Crystal & Space group & System & Theory & Remark & Result \\
\hline
Cu2CdTiSeS3 & P1 & - & SevenNet-l3i5 (machine-learned potential) & - & average volume per atom 21 A^3/atom \\
NaLaTi2O6 & P4/mmm & -2% biaxial strain in the (100) plane & DFT (r2SCAN) & doubtful & me* 0.65 m0 \\